Calculated properties

[hybrid DFT (HSE06)] FePtCu in No. 44, (100) facet, 6.7 Å thick film: DOS within ~0.2 eV of EF = 0.267 states/eV per atom, DOS spin polarization near EF = -12.33 %, max. atomic spin moment ms = 3.512 μB
[DFT (PBEsol)] Ca2AlSi in No. 38, (010) facet, 11.1 Å thick film: DOS within ~0.2 eV of EF = 0.492 states/eV per atom
[HISS] ZrTiGe in I4/mmm, (001) surface, 7.4 Å film: DOS within ~0.2 eV of EF = 0.632 states/eV per atom
[HISS] CaLa4Ag5 in P4/mmm, (110) surface, 5.2 Å film (remark: doubtful): DOS within ~0.2 eV of EF = 0.954 states/eV per atom
[DFT (PBEsol)] Fe4Pt3Ni in No. 123, (110) facet, 7.5 Å thick film: DOS within ~0.2 eV of EF = 1.087 states/eV per atom, DOS spin polarization near EF = -52.19 %, max. atomic spin moment ms = 3.129 μB
[hybrid DFT (HSE06)] PdNi3 in No. 12 (remark: doubtful: the cells may be in different spin or electronic states, so their differences needn't come from the stated change): DOS within ~0.2 eV of EF = 0.254 states/eV per atom, DOS spin polarization near EF = -10.29 %, max. atomic spin moment ms = 1.097 μB
[DFT (r2SCAN)] La3SnSb2 in No. 71: DOS within ~0.2 eV of EF = 0.567 states/eV per atom
[DFT (LDA)] Y6AsN2S2 in No. 12, (110) facet, 10.6 Å thick film: DOS within ~0.2 eV of EF = 0.514 states/eV per atom
[HISS] ZrTa2 in P63/mmc, (10-10) surface, 4.8 Å film: DOS within ~0.2 eV of EF = 0.899 states/eV per atom
[DFT (PBEsol)] Au6CuIn2 in No. 136, (001) facet, 4.0 Å thick film (remark: doubtful): DOS within ~0.2 eV of EF = 0.528 states/eV per atom
[DFT (PBEsol)] SrMg2AuGa in I4mm, (100) surface, 6.6 Å film: DOS within ~0.2 eV of EF = 0.608 states/eV per atom
[hybrid DFT (HSE06)] AuAgIn in No. 107, (110) facet, 7.6 Å thick film: DOS within ~0.2 eV of EF = 0.348 states/eV per atom